Crystal  Symmetry  System  Theory  Remark  Result
hcp Os  -  -  r2SCAN (VASP)  not checked against measurements  a-axis ρ₀λ figure of merit in the constant-mean-free-path approximation 6.56 ×10⁻¹⁶ Ω m²; ρλ along the c axis at constant λ 4.38 ×10⁻¹⁶ Ω m²; product of bulk resistivity and electron mean free path, averaged over current directions, with constant mean free path 5.63 ×10⁻¹⁶ Ω m²
Mg$_{2}$Ir$_{5}$GeB$_{2}$  P4/mbm, #127  r2SCAN structure  PBEsol  -  a-axis ρ₀λ figure of merit in the constant-mean-free-path approximation 35.9 ×10⁻¹⁶ Ω m²; ρλ along the c axis at constant λ 17.0 ×10⁻¹⁶ Ω m²; ratio λ/⟨σ⟩ of mean free path to direction-averaged conductivity (constant λ) 26.2 ×10⁻¹⁶ Ω m²
Ta5Ga3  I4/mcm  r2SCAN structure  HSE06  -  a-axis ρ₀λ figure of merit in the constant-mean-free-path approximation 33.8 ×10⁻¹⁶ Ω m²; ρλ along the c axis at constant λ 13.3 ×10⁻¹⁶ Ω m²; ratio λ/⟨σ⟩ of mean free path to direction-averaged conductivity (constant λ) 22.3 ×10⁻¹⁶ Ω m²
AlB2-type ZrB$_{2}$  -  r2SCAN structure  r2SCAN  -  a-axis ρ₀λ figure of merit in the constant-mean-free-path approximation 22.2 ×10⁻¹⁶ Ω m²; ρλ along the c axis at constant λ 24.5 ×10⁻¹⁶ Ω m²; ratio λ/⟨σ⟩ of mean free path to direction-averaged conductivity (constant λ) 22.9 ×10⁻¹⁶ Ω m²
YNiGe$_{2}$  Cmcm, #63  r2SCAN structure, axes a < c < b  r2SCAN + spin-orbit coupling  -  a-axis ρ₀λ figure of merit in the constant-mean-free-path approximation 12.8 ×10⁻¹⁶ Ω m²; (ρ₀λ)_b, constant mean free path 22.7 ×10⁻¹⁶ Ω m²; ρλ along the c axis at constant λ 12.6 ×10⁻¹⁶ Ω m²; ratio λ/⟨σ⟩ of mean free path to direction-averaged conductivity (constant λ) 14.9 ×10⁻¹⁶ Ω m²
Sc$_{3}$OsC$_{4}$  Immm, #71  r2SCAN structure, axes a < b < c  r2SCAN  -  a-axis ρ₀λ figure of merit in the constant-mean-free-path approximation 28.9 ×10⁻¹⁶ Ω m²; (ρ₀λ)_b, constant mean free path 8.68 ×10⁻¹⁶ Ω m²; ρλ along the c axis at constant λ 57.8 ×10⁻¹⁶ Ω m²; ratio λ/⟨σ⟩ of mean free path to direction-averaged conductivity (constant λ) 18.0 ×10⁻¹⁶ Ω m²
RhBe  Pm-3m  -  PBEsol  not checked against measurements  ρ₀ × λ, isotropic constant electron mean free path 5.23 ×10⁻¹⁶ Ω m²
MnP-type NiSi  Pnma, #62  r2SCAN structure, axes b < a < c  LAK  -  a-axis ρ₀λ figure of merit in the constant-mean-free-path approximation 10.8 ×10⁻¹⁶ Ω m²; (ρ₀λ)_b, constant mean free path 13.2 ×10⁻¹⁶ Ω m²; ρλ along the c axis at constant λ 14.6 ×10⁻¹⁶ Ω m²; ratio λ/⟨σ⟩ of mean free path to direction-averaged conductivity (constant λ) 12.7 ×10⁻¹⁶ Ω m²
HfRhSn  P-62c, #190  r2SCAN structure  r2SCAN  -  a-axis ρ₀λ figure of merit in the constant-mean-free-path approximation 86.1 ×10⁻¹⁶ Ω m²; ρλ along the c axis at constant λ 16.9 ×10⁻¹⁶ Ω m²; ratio λ/⟨σ⟩ of mean free path to direction-averaged conductivity (constant λ) 36.4 ×10⁻¹⁶ Ω m²
SrGa$_{2}$H$_{2}$  P-3m1, #164  r2SCAN structure  r2SCAN + spin-orbit coupling  its Fermi surface is small, so slight doping could change this greatly  a-axis ρ₀λ figure of merit in the constant-mean-free-path approximation 169 ×10⁻¹⁶ Ω m²; ρλ along the c axis at constant λ 210 ×10⁻¹⁶ Ω m²; ratio λ/⟨σ⟩ of mean free path to direction-averaged conductivity (constant λ) 180 ×10⁻¹⁶ Ω m²
YPdSn  Pnma  r2SCAN structure, axes b < a < c  r2SCAN  -  a-axis ρ₀λ figure of merit in the constant-mean-free-path approximation 20.0 ×10⁻¹⁶ Ω m²; (ρ₀λ)_b, constant mean free path 14.3 ×10⁻¹⁶ Ω m²; ρλ along the c axis at constant λ 25.7 ×10⁻¹⁶ Ω m²; ratio λ/⟨σ⟩ of mean free path to direction-averaged conductivity (constant λ) 18.9 ×10⁻¹⁶ Ω m²
BaZn$_{2}$  C2/c, #15  r2SCAN structure, axes c < b < a  r2SCAN + spin-orbit coupling  in the main functional it relaxed into a higher symmetry  ratio λ/⟨σ⟩ of mean free path to direction-averaged conductivity (constant λ) 21.9 ×10⁻¹⁶ Ω m²